Within optB88-vdW//rev-vdW-DF2, the reaction Ru(C6H6)(chd)* → Ru(chd)* + C6H6* on Ru(0001) precovered with 1.3 chd per nm² (1.59 nm² cell, chd: 1,3-cyclohexadiene) (remark: the same calculation in rev-vdW-DF2 missed its lab check on clean surfaces' barriers; the search may have missed a lower arrangement of the layer; the path may rise further; any barrier to entering the layer is left out; only an estimate, as no saddle converged) is found to have an E_a,app (from the gas-phase reactant) of -0.26 eV. the reaction MoBr4* → MoBr3* + Br* on Mo(110) precovered with 5.3 I per nm² (1.12 nm² cell) was studied in r²SCAN+rVV10//rev-vdW-DF2 (remark: the same calculation in rev-vdW-DF2 missed its lab check on clean surfaces' barriers; the barrier may be too high, as the path starts above the reactants' lowest state; the layer rearranges into a higher form than its reference, and a lower one may exist; the barrier may be too low, as DFT didn't follow the whole path), where its E_a,app (from the gas-phase reactant) equals -1.75 eV. Within optB88-vdW//rev-vdW-DF2, the surface reaction Co(CH₂CHCH₂)(CO)₃_ads → Co(CO)₃_ads + CH₂CHCH₂_ads on CoSi₂(111), Si termination (remark: the same calculation in rev-vdW-DF2 missed its lab check; DFT didn't follow the whole path) is found to have an E_a,app (from the gas-phase reactant) of 0.17 eV. AlH(CH₃)F(a) → AlH(CH₃)(a) + F(a) on IrAl(110)-Al/Ir was studied in optB88-vdW//rev-vdW-DF2 (remark: the same calculation in rev-vdW-DF2 missed its lab check; the saddle has no imaginary mode on a rigid slab), where its E_a,app (from the gas-phase reactant) equals -1.98 eV. Within RPBE//rev-vdW-DF2, the decomposition of adsorbed Al(acac)(CH₃)₂ to adsorbed Al(CH₃)₂ and an adsorbed acetylacetonate ligand on the Al/Rh-terminated (110) surface of RhAl (acac: acetylacetonate) (remark: only an estimate, as no saddle converged) is found to have an E_a,app (from the gas-phase reactant) of 1.57 eV. Within RPBE//rev-vdW-DF2, SiBr₃CH₃(a) → SiBr₃(a) + CH₃(a) at the Si-terminated WSi₂(112) surface, tetragonal polymorph is found to have an E_a,app (from the gas-phase reactant) of 1.85 eV. the elementary step C₂H₂_ad → 2 CH_ad on Ir(111) with a B precoverage of 23.3 × 10¹⁴ atoms/cm² (1.03 nm² cell) was studied in rev-vdW-DF2 (remark: this method missed its lab check on clean surfaces' barriers; the saddle has no imaginary mode on a rigid slab; the surface itself rearranges; the layer rearranges into a higher form than its reference, and a lower one may exist; the search may have missed a lower arrangement of the layer), where its E_a,app (from the gas-phase reactant) equals -2.74 eV. Within RPBE//rev-vdW-DF2, the reaction SiCl3F* → SiCl3* + F* on Si-terminated C54-TiSi2(111) (remark: DFT didn't follow the whole path) is found to have an E_a,app (from the gas-phase reactant) of 1.20 eV.